Computed values

## H diffusion in fcc Cu along the Σ3 (111) symmetric tilt grain boundary with tilt axis [11̄0]
DFT (PBEsol) results
remark: the same calculation in r2SCAN missed its lab check
segregation energy from its most stable site in bulk Cu (negative if bound): -0.01 eV